DFT results

Compound	Method	Remark	Result	experiment
crystalline MoC/amorphous HfO₂ interface, with 4.5 interfacial O atoms per nm²	r2SCAN with HSE06 band edges	a learned potential made the glass; doubtful	Schottky barrier height for holes 3.787 eV	-
amorphous Nb₀.₆Ta₀.₄O₂.₅ on Ge	r2SCAN with hybrid band edges	a learned potential made the glass; this method failed its lab check	CBO (Nb₀.₆Ta₀.₄O₂.₅ minus Ge) 1.093 eV; VBO (barrier for holes from Ge into Nb₀.₆Ta₀.₄O₂.₅) 3.344 eV	-
BaZrO₃(100) with a V₂AlC(0001) overlayer	r2SCAN+rVV10	-	minimum interfacial distance 2.05 Å; potential step due to the interface dipole 2.60 eV	-
CdTe(001)/ZrZn₂ interface	r2SCAN with HSE06 band edges	this method failed its lab check	Schottky barrier height for electrons 0.21 eV; Schottky barrier height for holes 1.04 eV	-
AlN(0001)/Au₂Pb interface	r2SCAN with HSE06 band edges	this method failed its lab check	Schottky barrier height for electrons 2.05 eV; Schottky barrier height for holes 3.55 eV	-
Au(111) on TiO2(100) (rutile structure)	r2SCAN+rVV10	this method failed a lab check: a work of adhesion's change between two substrates	W_sep 0.42 J/m2; effective work of adhesion min(W_sep, 2γ_metal) 0.42 J/m2; wetting angle 131 degrees	Au on TiO2: work of adhesion = 0.71 J/m² ((110) face, solid metal particles, ultrahigh vacuum, HRSEM particle shape)
Ir(111) deposited on Mo₂N(100)	r2SCAN+rVV10	-	interfacial separation 2.14 Å	-
Ag(111) deposited on ZnTiO₃(101̄4)	r2SCAN+rVV10 with HSE06 band edges	-	Schottky barrier height for electrons 1.29 eV	-
Pd(001) deposited on V-terminated V₂AlC(0001)	r2SCAN+rVV10	this method failed its lab check	W_sep 5.14 J/m2; effective work of adhesion min(W_sep, 2γ_metal) 4.20 J/m2; wetting angle 0 degrees	-
InGaP₂(110)/YGa₂ interface	r2SCAN	-	interfacial energy γ 0.23 J/m2	-
Pd(111) deposited on RuO₂(110)	r2SCAN+rVV10	-	W_sep 1.91 J/m2; effective work of adhesion min(W_sep, 2γ_metal) 1.91 J/m2; wetting angle 89 degrees; interfacial separation 1.59 Å	-
ZnO(0001)/LaZn₄ interface	r2SCAN with HSE06 band edges	this method failed its lab check	Schottky barrier height for electrons -0.90 eV; Schottky barrier height for holes 3.40 eV	-